{"formula": "Li2SrMnBr6", "sg": "#146", "xc": "r2SCAN+U+rVV10", "magnetic moment per atom [μB/atom]": 0.5}
{"formula": "Ti3NbC", "sg": "#12", "xc": "r2SCAN", "formation energy per atom [eV per atom]": -0.4}
{"formula": "LuBiO4", "sg": "#88", "xc": "r2SCAN", "VB1–VB2 splitting [eV]": 0.00}
{"formula": "Sr2Zn4Ga3Sn", "sg": "P-4m2", "xc": "r2SCAN", "K0 [GPa]": 57}
{"formula": "K2PbBe2F8", "sg": "#166", "xc": "r2SCAN", "electron effective mass mn* (density of states) [m_e]": 3.0, "effective density of states for electrons at T = 300 K [cm^-3]": 1.3e+20, "ΔE to next CB [eV]": 0.88, "mh* [m_e]": 5.3, "m*_DOS,h [m_e]": 15, "Nv at 300 K [cm^-3]": 1.5e+21}
{"formula": "Pd5Au2In", "sg": "#139", "xc": "r2SCAN", "CIE 1976 lightness": 82, "redness (a*)": 0.00, "CIE b*": 4, "chroma (C*ab)": 5}
{"formula": "ZnSc2O4", "sg": "Fd-3m", "xc": "r2SCAN", "K0 [GPa]": 165}
{"formula": "C11H15FN2O5", "sg": "C2", "xc": "HSE06", "calculated electronic band gap [eV]": 4.3}
{"formula": "Ba4Bi2S", "sg": "#139", "xc": "r2SCAN+rVV10", "electron effective mass mn* (density of states) [m_e]": 0.54, "effective density of states for electrons at T = 300 K [cm^-3]": 9.8e+18, "ΔE to next CB [eV]": 0.00, "mh* [m_e]": 0.65, "m*_DOS,h [m_e]": 1.5, "Nv at 300 K [cm^-3]": 4.8e+19}
{"formula": "Mg5Pd2Ag", "sg": "#55", "xc": "r2SCAN", "CIE 1976 lightness": 89, "redness (a*)": -4, "CIE b*": 9, "chroma (C*ab)": 9}
{"formula": "SrCr2F6", "sg": "#12", "xc": "r2SCAN+U", "average Sr Bader charge [e]": 1.75, "average Cr Bader charge [e]": 1.59, "average F Bader charge [e]": -0.82}
{"formula": "CsMgZn3As2P", "sg": "#25", "xc": "r2SCAN", "energy above the convex hull [meV/atom]": 6, "cohesive energy [eV per atom]": 2.51, "volumetric mass density [g cm⁻³]": 4.74}
{"formula": "NaLiWS4", "sg": "#63", "xc": "r2SCAN+rVV10", "me* along a [m_e]": 1.1, "c-axis electron effective mass [m_e]": 1.3, "electron effective mass along b [m_e]": 3.5}
{"formula": "FrFe2Cl8", "sg": "#12", "xc": "r2SCAN+U+rVV10", "3d-projected local density of states at the Fermi level per eV per iron atom": 0.058, "3p-projected local density of states at the Fermi level per eV per chlorine atom": 0.18}
{"formula": "Sc4InSnN2", "sg": "#187", "xc": "r2SCAN", "ε2^inter(0.5 eV)": 34, "ε2^inter(0.75 eV)": 27, "ε2^inter(1 eV)": 28, "ε2^inter(1.25 eV)": 34, "ε2^inter(1.5 eV)": 18, "ε2^inter(2 eV)": 12}
{"formula": "HoGa", "sg": "Cmcm", "xc": "r2SCAN", "5d-projected local density of states at the Fermi level per eV per holmium atom": 0.77, "4s-projected local density of states at the Fermi level per eV per gallium atom": 0.008, "4p-projected local density of states at the Fermi level per eV per gallium atom": 0.26}
{"formula": "KAg2AlF6", "sg": "R-3", "xc": "r2SCAN", "mean K Bader volume [Å³]": 17.9, "mean Ag Bader volume [Å³]": 20.6, "mean Al Bader volume [Å³]": 3.0, "mean F Bader volume [Å³]": 13.5}
{"formula": "HfNbO4", "sg": "#14", "xc": "r2SCAN", "formation energy per atom [eV per atom]": -3.2}
{"formula": "NaCrPuO6", "sg": "C2/c", "xc": "r2SCAN+U", "mean Na Bader volume [Å³]": 8.8, "mean Cr Bader volume [Å³]": 7.1, "mean Pu Bader volume [Å³]": 17.0, "mean O Bader volume [Å³]": 16.6}
{"formula": "CoRhSb2", "sg": "Pmma", "xc": "r2SCAN", "5p orbital population per Sb atom (occupied states)": 3.3, "EF-referenced center of mass of the occupied Sb 5p partial DOS [eV]": -3.93}
{"formula": "V6CP2", "sg": "#12", "xc": "r2SCAN", "G [GPa]": 121, "Young's modulus (Y) [GPa]": 308, "Poisson coefficient": 0.27, "volumetric mass density [g cm⁻³]": 5.90, "K [GPa]": 222, "universal anisotropy index A^U": 0.57}
{"formula": "dhcp Pr", "xc": "r2SCAN", "absorption cross section per unit volume of a small sphere in water from 400 to 700 nm [μm²/μm³]": 15, "absorption cross section per unit volume of a small sphere in water from 700 to 1350 nm [μm²/μm³]": 4.2}
{"formula": "NaGdRe4O16·4H2O", "sg": "#118", "xc": "r2SCAN", "formation energy per atom [eV per atom]": -1.7}
{"formula": "RbRhF4", "sg": "#15", "xc": "r2SCAN", "hole effective mass along the b axis [m_e]": 5.0, "effective mass of holes in the c direction [m_e]": 5.0, "effective hole mass mh along the reciprocal axis a* [m_e]": 26}
{"formula": "Cs5AuBr4", "sg": "#139", "xc": "r2SCAN+rVV10", "energy above the convex hull [meV/atom]": 56, "cohesive energy [eV per atom]": 3.02, "volumetric mass density [g cm⁻³]": 4.19, "formation enthalpy with spin-orbit coupling [eV per atom]": -1.642}
{"formula": "RuOF2", "sg": "Immm", "xc": "r2SCAN+rVV10", "K0 [GPa]": 86}
{"formula": "LaMg9Zn2", "sg": "#141", "xc": "r2SCAN", "ε2^inter(3 eV)": 11, "ε2^inter(5 eV)": 1.8}
{"formula": "Mg2Ni2Al3", "sg": "#12", "xc": "r2SCAN", "CIE 1976 lightness": 80, "redness (a*)": -2, "CIE b*": 2, "chroma (C*ab)": 3}
{"formula": "La2Ag3In4Al", "sg": "P-4m2", "xc": "r2SCAN", "5d-projected local density of states at the Fermi level per eV per lanthanum atom": 0.89, "4f-projected local density of states at the Fermi level per eV per lanthanum atom": 0.097, "4d-projected local density of states at the Fermi level per eV per silver atom": 0.066, "5s-projected local density of states at the Fermi level per eV per indium atom": 0.032, "5p-projected local density of states at the Fermi level per eV per indium atom": 0.40, "3p-projected local density of states at the Fermi level per eV per aluminum atom": 0.18}
{"formula": "CaAl9ZrO15(BO3)", "sg": "P63/m", "xc": "r2SCAN", "3p orbital population per Al atom (occupied states)": 0.7, "normalized first moment of the occupied Al 3p projected density of states about the VBM [eV]": -3.59, "4d orbital population per Zr atom (occupied states)": 1.8, "normalized first moment of the occupied Zr 4d projected density of states about the VBM [eV]": -3.25, "2p orbital population per B atom (occupied states)": 1.0, "normalized first moment of the occupied B 2p projected density of states about the VBM [eV]": -5.31}
{"formula": "C5H4MnN2O5", "sg": "#4", "xc": "r2SCAN+rVV10", "electron m* at 14° relative to the a axis [m_e]": 4.5, "electron effective mass along b [m_e]": 8.3, "electron m* at 14° relative to the a–b plane normal [m_e]": 15}
{"formula": "NaAgNpS3", "sg": "#11", "xc": "r2SCAN", "maximum integrated spin magnetization within an atomic sphere [μB]": 2.91}